## non-crystalline Si–N (67 at.% Si and 33 at.% N, density 2.512 g/cm³)
r2SCAN+rVV10 results
remark: a learned potential made the glass
modulus of elasticity: 156 GPa
mean coordination number (MCN): 3.62
mean bond length ⟨d⟩: 2.042 Å
per-atom formation energy: -0.431 eV per atom
pressure (p): -3.3 GPa

## non-crystalline B-H (24 at.% H, balance B, density 1.791 g/cm³)
r2SCAN+rVV10 results
remark: a learned potential made the glass
modulus of elasticity: 172 GPa
mean coordination number (MCN): 5.99
mean bond length ⟨d⟩: 1.793 Å
per-atom formation energy: 0.124 eV per atom
pressure (p): -1.9 GPa

## non-crystalline C-Si-N-H (10 at.% Si, 8 at.% N and 7 at.% H, balance C, density 3.173 g/cm³)
r2SCAN+rVV10 results
remark: a learned potential made the glass
modulus of elasticity: 532 GPa
mean coordination number (MCN): 3.71
mean bond length ⟨d⟩: 1.588 Å
per-atom formation energy: 0.397 eV per atom
pressure (p): 17 GPa

## non-crystalline Si–N (54 at.% Si and 46 at.% N, density 2.952 g/cm³)
r2SCAN+rVV10 results
remark: a learned potential made the glass
modulus of elasticity: 229 GPa
mean coordination number (MCN): 3.54
mean bond length ⟨d⟩: 1.870 Å
per-atom formation energy: -0.751 eV per atom
pressure (p): 1.5 GPa

## non-crystalline silicon-carbon (50 at.% Si and 50 at.% C, density 2.694 g/cm³)
r2SCAN+rVV10 results
remark: a learned potential made the glass
modulus of elasticity: 261 GPa
mean bond length ⟨d⟩: 1.935 Å
per-atom formation energy: 0.203 eV per atom
pressure (p): -12 GPa

## non-crystalline Si-C-H (24 at.% C and 21 at.% H, balance Si, density 2.424 g/cm³)
r2SCAN+rVV10 results
remark: a learned potential made the glass
modulus of elasticity: 139 GPa
mean bond length ⟨d⟩: 2.093 Å
per-atom formation energy: 0.163 eV per atom
pressure (p): 1.4 GPa

## non-crystalline Si-H-N (17 at.% H and 9 at.% N, balance Si, density 2.329 g/cm³)
r2SCAN+rVV10 results
remark: a learned potential made the glass
modulus of elasticity: 109 GPa
mean bond length ⟨d⟩: 2.240 Å
per-atom formation energy: 0.0770 eV per atom
pressure (p): 2.8 GPa

## amorphous C59H41 at 1.718 g/cm³
r2SCAN+rVV10 results
remark: a learned potential made the glass
modulus of elasticity: 100 GPa
mean coordination number (MCN): 3.29
mean bond length ⟨d⟩: 1.443 Å
per-atom formation energy: 0.119 eV per atom
pressure (p): 3.3 GPa